- pair of neutral Cl and Cu atoms in vacuum, most stable electronic state found: scalar-relativistic r²SCAN ε_HOMO(R = 0.2 Å) -4.04 eV, ε_HOMO(R = 0.25 Å) -4.07 eV, ε_HOMO(R = 0.3 Å) -3.80 eV, ε_HOMO(R = 0.35 Å) -3.33 eV, ε_HOMO(R = 0.4 Å) -3.10 eV, ε_HOMO(R = 0.45 Å) -2.92 eV
- pair of neutral S and Br atoms in vacuum, most stable electronic state found: scalar-relativistic r²SCAN ε_HOMO(R = 0.5 Å) -2.72 eV, ε_HOMO(R = 0.6 Å) -3.96 eV, ε_HOMO(R = 0.7 Å) -3.80 eV, ε_HOMO(R = 0.8 Å) -2.90 eV, ε_HOMO(R = 0.9 Å) -2.96 eV, ε_HOMO(R = 1 Å) -3.04 eV
- an isolated pair of neutral F and Ge atoms, lowest electronic state found: scalar-relativistic r²SCAN ε_HOMO(R = 0.45 Å) -3.69 eV, ε_HOMO(R = 0.5 Å) -4.10 eV, ε_HOMO(R = 0.6 Å) -3.46 eV, ε_HOMO(R = 0.7 Å) -3.47 eV, ε_HOMO(R = 0.8 Å) -3.33 eV, ε_HOMO(R = 0.9 Å) -2.97 eV
- pair of neutral V and W atoms in vacuum, most stable electronic state found: scalar-relativistic r²SCAN ε_HOMO(R = 0.3 Å) -5.35 eV, ε_HOMO(R = 0.35 Å) -4.86 eV, ε_HOMO(R = 0.4 Å) -4.98 eV, ε_HOMO(R = 0.45 Å) -2.62 eV, ε_HOMO(R = 0.5 Å) -2.78 eV, ε_HOMO(R = 0.6 Å) -2.28 eV
- pair of neutral F and W atoms in vacuum, most stable electronic state found: scalar-relativistic r²SCAN ε_HOMO(R = 0.2 Å) -3.87 eV, ε_HOMO(R = 0.25 Å) -3.97 eV, ε_HOMO(R = 0.3 Å) -3.62 eV, ε_HOMO(R = 0.35 Å) -3.04 eV, ε_HOMO(R = 0.4 Å) -2.86 eV, ε_HOMO(R = 0.45 Å) -3.03 eV
- pair of neutral He and B atoms in vacuum, most stable electronic state found: scalar-relativistic r²SCAN ε_HOMO(R = 0.25 Å) -7.00 eV, ε_HOMO(R = 0.3 Å) -6.58 eV, ε_HOMO(R = 0.35 Å) -6.37 eV, ε_HOMO(R = 0.4 Å) -6.21 eV, ε_HOMO(R = 0.45 Å) -6.09 eV, ε_HOMO(R = 0.5 Å) -5.98 eV
- pair of neutral Ne and K atoms in vacuum, most stable electronic state found: scalar-relativistic r²SCAN ε_HOMO(R = 0.4 Å) -4.48 eV, ε_HOMO(R = 0.45 Å) -4.01 eV, ε_HOMO(R = 0.5 Å) -4.06 eV, ε_HOMO(R = 0.6 Å) -3.28 eV, ε_HOMO(R = 0.7 Å) -2.94 eV, ε_HOMO(R = 0.8 Å) -2.70 eV
- pair of neutral C and Na atoms in vacuum, most stable electronic state found: scalar-relativistic r²SCAN ε_HOMO(R = 0.3 Å) -5.50 eV, ε_HOMO(R = 0.35 Å) -5.23 eV, ε_HOMO(R = 0.4 Å) -5.11 eV, ε_HOMO(R = 0.45 Å) -5.06 eV, ε_HOMO(R = 0.5 Å) -4.85 eV, ε_HOMO(R = 0.6 Å) -4.14 eV
- an isolated pair of neutral He and Na atoms, lowest electronic state found: scalar-relativistic r²SCAN ε_HOMO(R = 2 Å) -2.79 eV, ε_HOMO(R = 2.2 Å) -2.84 eV, ε_HOMO(R = 2.4 Å) -2.89 eV, ε_HOMO(R = 2.6 Å) -2.93 eV, ε_HOMO(R = 2.8 Å) -2.97 eV, ε_HOMO(R = 3 Å) -3.01 eV
- pair of neutral Al and Tl atoms in vacuum, most stable electronic state found: scalar-relativistic r²SCAN ε_HOMO(R = 0.6 Å) -6.42 eV, ε_HOMO(R = 0.7 Å) -6.45 eV, ε_HOMO(R = 0.8 Å) -6.87 eV, ε_HOMO(R = 0.9 Å) -5.79 eV, ε_HOMO(R = 1 Å) -5.45 eV, ε_HOMO(R = 1.1 Å) -5.56 eV
- pair of neutral B and Ba atoms in vacuum, most stable electronic state found: scalar-relativistic r²SCAN ε_HOMO(R = 0.15 Å) -2.50 eV, ε_HOMO(R = 0.2 Å) -2.53 eV, ε_HOMO(R = 0.25 Å) -2.60 eV, ε_HOMO(R = 0.3 Å) -2.75 eV, ε_HOMO(R = 0.35 Å) -3.01 eV, ε_HOMO(R = 0.4 Å) -2.55 eV
- pair of neutral Cl and Ge atoms in vacuum, most stable electronic state found: scalar-relativistic r²SCAN ε_HOMO(R = 0.5 Å) -1.84 eV, ε_HOMO(R = 0.6 Å) -3.06 eV, ε_HOMO(R = 0.7 Å) -2.48 eV, ε_HOMO(R = 0.8 Å) -2.39 eV, ε_HOMO(R = 0.9 Å) -2.41 eV, ε_HOMO(R = 1 Å) -2.46 eV
- pair of neutral Si and Xe atoms in vacuum, most stable electronic state found: scalar-relativistic r²SCAN ε_HOMO(R = 0.25 Å) -2.66 eV, ε_HOMO(R = 0.3 Å) -2.91 eV, ε_HOMO(R = 0.35 Å) -2.47 eV, ε_HOMO(R = 0.4 Å) -1.92 eV, ε_HOMO(R = 0.45 Å) -2.17 eV, ε_HOMO(R = 0.5 Å) -3.18 eV
- pair of neutral Se and Ru atoms in vacuum, most stable electronic state found: scalar-relativistic r²SCAN ε_HOMO(R = 0.3 Å) -3.61 eV, ε_HOMO(R = 0.35 Å) -5.02 eV, ε_HOMO(R = 0.4 Å) -5.65 eV, ε_HOMO(R = 0.45 Å) -5.81 eV, ε_HOMO(R = 0.5 Å) -4.82 eV, ε_HOMO(R = 0.6 Å) -4.68 eV
- pair of neutral Mo and Tc atoms in vacuum, most stable electronic state found: scalar-relativistic r²SCAN ε_HOMO(R = 0.7 Å) -3.59 eV, ε_HOMO(R = 0.8 Å) -3.40 eV, ε_HOMO(R = 0.9 Å) -3.21 eV, ε_HOMO(R = 1 Å) -3.23 eV, ε_HOMO(R = 1.1 Å) -3.26 eV, ε_HOMO(R = 1.2 Å) -3.23 eV
- an isolated pair of neutral Sc and Y atoms, lowest electronic state found: scalar-relativistic r²SCAN ε_HOMO(R = 0.6 Å) -3.81 eV, ε_HOMO(R = 0.7 Å) -4.30 eV, ε_HOMO(R = 0.8 Å) -4.46 eV, ε_HOMO(R = 0.9 Å) -4.80 eV, ε_HOMO(R = 1 Å) -4.37 eV, ε_HOMO(R = 1.1 Å) -4.08 eV
- pair of neutral Mg and Ta atoms in vacuum, most stable electronic state found: scalar-relativistic r²SCAN ε_HOMO(R = 2 Å) -3.81 eV, ε_HOMO(R = 2.2 Å) -3.79 eV, ε_HOMO(R = 2.4 Å) -3.74 eV, ε_HOMO(R = 2.6 Å) -3.64 eV
- pair of neutral Cu and Cs atoms in vacuum, most stable electronic state found: scalar-relativistic r²SCAN ε_HOMO(R = 2.4 Å) -3.39 eV
- pair of neutral K and Sb atoms in vacuum, most stable electronic state found: scalar-relativistic r²SCAN ε_HOMO(R = 2 Å) -3.80 eV, ε_HOMO(R = 2.2 Å) -3.71 eV, ε_HOMO(R = 2.4 Å) -3.29 eV, ε_HOMO(R = 2.6 Å) -3.11 eV, ε_HOMO(R = 2.8 Å) -3.15 eV
- pair of neutral Cl and Os atoms in vacuum, most stable electronic state found: scalar-relativistic r²SCAN ε_HOMO(R = 1.3 Å) -4.46 eV, ε_HOMO(R = 1.4 Å) -4.56 eV, ε_HOMO(R = 1.5 Å) -5.12 eV, ε_HOMO(R = 1.6 Å) -5.27 eV, ε_HOMO(R = 1.8 Å) -5.04 eV, ε_HOMO(R = 2 Å) -5.04 eV
- isolated neutral Ag–Ag atom pair, most stable electronic state found: scalar-relativistic r²SCAN ε_HOMO(R = 2.4 Å) -5.23 eV
- pair of neutral Sn and Te atoms in vacuum, most stable electronic state found: scalar-relativistic r²SCAN ε_HOMO(R = 1.4 Å) -4.31 eV, ε_HOMO(R = 1.5 Å) -4.58 eV, ε_HOMO(R = 1.6 Å) -4.84 eV, ε_HOMO(R = 1.8 Å) -5.32 eV, ε_HOMO(R = 2 Å) -5.74 eV, ε_HOMO(R = 2.2 Å) -6.06 eV
- pair of neutral Ca and Hg atoms in vacuum, most stable electronic state found: scalar-relativistic r²SCAN ε_HOMO(R = 2.2 Å) -3.01 eV, ε_HOMO(R = 2.4 Å) -2.85 eV, ε_HOMO(R = 2.6 Å) -3.38 eV, ε_HOMO(R = 2.8 Å) -3.46 eV, ε_HOMO(R = 3 Å) -3.54 eV, ε_HOMO(R = 3.25 Å) -3.62 eV
- pair of neutral Cr and Rh atoms in vacuum, most stable electronic state found: scalar-relativistic r²SCAN ε_HOMO(R = 0.6 Å) -3.73 eV, ε_HOMO(R = 0.7 Å) -4.01 eV, ε_HOMO(R = 0.8 Å) -4.11 eV, ε_HOMO(R = 0.9 Å) -4.26 eV, ε_HOMO(R = 1 Å) -3.35 eV, ε_HOMO(R = 1.1 Å) -3.39 eV